Calculated properties

formula	symmetry	case	functional	remark	result
HfWO₄	No. 65	(100) facet, 10.2 Å thin film	RPBE	-	surface energy 0.81 J/m2
TaSiC₂	No. 160	-	WC	-	density of states within about 0.4 eV of the Fermi level 0.344 states/eV per atom
B2 IrAl	No. 221	-	DFT (PBE)	doubtful	density of states within about 0.4 eV of the Fermi level 0.256 states/eV per atom
TiWO₅	No. 31	(100) facet, 7.6 Å thin film	DFT (PBE)	-	ionization energy 6.92 eV
NaCl-type lanthanum monotelluride	-	(110) facet, 6.8 Å thin film	rVV10	doubtful: it includes the strain energy of another functional's geometry	surface energy 0.87 J/m2
1T-platinum diselenide	-	point defect Va(Se)⁰, 27-atom host supercell	DFT (PBEsol)	-	density of states within about 0.4 eV of the Fermi level 0.336 states/eV per atom
MgO	-	(110) film, about 10 Å thick, with Zn for the outermost Mg	DFT (r2SCAN)	-	computed band gap 1.74 eV
3R-molybdenum disulphide	-	freestanding sheet, layer count 2	revPBE	-	computed band gap 1.19 eV